First-principles data

- PoO2 (Fm-3m): r2SCAN shear modulus of elasticity 83.3 GPa, Young modulus 217 GPa
- MgGe(BO3)2 (R-3): r2SCAN shear modulus of elasticity 107 GPa, Young modulus 265 GPa
- AgZn2InTe4 (I-4): r2SCAN+rVV10 shear modulus of elasticity 19 GPa, Young modulus 50 GPa
- ordered ZnTe0.8Se0.2 (P3m1): r2SCAN+rVV10 shear modulus of elasticity 25 GPa, Young modulus 65 GPa
- AgZnInTe3 (Cm): r2SCAN+rVV10 shear modulus of elasticity 16 GPa, Young modulus 44 GPa
- clinopyroxene CaCoGe2O6: r2SCAN+U shear modulus of elasticity 51 GPa, Young modulus 133 GPa
- ordered Mg0.25Cd0.75S (P-43m): r2SCAN+rVV10 shear modulus of elasticity 17 GPa, Young modulus 47 GPa
- Ga4GeS4 (Pa-3): r2SCAN shear modulus of elasticity 33 GPa, Young modulus 80 GPa
- ScPO4·2H2O (P21/c): r2SCAN+rVV10 shear modulus of elasticity 29 GPa, Young modulus 74 GPa
- Hf2Co (Fd-3m): r2SCAN shear modulus of elasticity 55 GPa, Young modulus 146 GPa
- (C6H16O2N2)(HI2O6)(IO3) (P21): r2SCAN+rVV10 shear modulus of elasticity 12 GPa, Young modulus 31 GPa
- FeNiAs (Pm): r2SCAN shear modulus of elasticity 52 GPa, Young modulus 139 GPa
- Ag2CdGeTe2Se2 (C2): r2SCAN+rVV10 shear modulus of elasticity 13 GPa, Young modulus 36 GPa
- MgTi3N (Pm-3m): r2SCAN shear modulus of elasticity 86 GPa, Young modulus 216 GPa
- Tc3Co (P63/mmc): r2SCAN shear modulus of elasticity 154 GPa, Young modulus 394 GPa
- ZnIn2SiAs4 (I-42m): r2SCAN shear modulus of elasticity 36 GPa, Young modulus 91 GPa
- SnF4 (I4/mmm): r2SCAN+rVV10 shear modulus of elasticity 45 GPa, Young modulus 109 GPa
- CsCO2F (P21/m): r2SCAN shear modulus of elasticity 4 GPa, Young modulus 10 GPa
- Li2HgSnSe4 (I-42m): r2SCAN shear modulus of elasticity 14 GPa, Young modulus 37 GPa
- Fe4Ni15Rh (P4/mmm): r2SCAN shear modulus of elasticity 101 GPa, Young modulus 263 GPa
- Bi2CuFeO6 (R3): r2SCAN+U shear modulus of elasticity 57 GPa, Young modulus 147 GPa
- B1 LiH: r2SCAN shear modulus of elasticity 44 GPa, Young modulus 95 GPa [lab value: shear modulus = 35 GPa (polycrystal, 298 K, 7Li isotope, ultrasound), Young's modulus = 76 GPa (polycrystal, 298 K, 7Li isotope, ultrasound)]
- Li2Co5GeB2 (P4/mbm): r2SCAN shear modulus of elasticity 88 GPa, Young modulus 222 GPa
- anticotunnite Rb2S: r2SCAN shear modulus of elasticity 7 GPa, Young modulus 19 GPa
- Zr3Ta2C5 (R-3m): r2SCAN shear modulus of elasticity 203 GPa, Young modulus 489 GPa
- V4O7 (P-1): r2SCAN shear modulus of elasticity 88 GPa, Young modulus 232 GPa
- LaCoAl4 (Cmcm): r2SCAN shear modulus of elasticity 63 GPa, Young modulus 152 GPa
- SbTe (P-3m1): r2SCAN+rVV10 shear modulus of elasticity 21.5 GPa, Young modulus 53 GPa
- chalcopyrite-type ZnGeP2: r2SCAN shear modulus of elasticity 55 GPa, Young modulus 136 GPa
- MgBeTe2 (I-42d): r2SCAN shear modulus of elasticity 23 GPa, Young modulus 60 GPa
- PtTe (R-3m): r2SCAN+D4 shear modulus of elasticity 28 GPa, Young modulus 74 GPa
- Hf4CO (P21/c): r2SCAN shear modulus of elasticity 108 GPa, Young modulus 271 GPa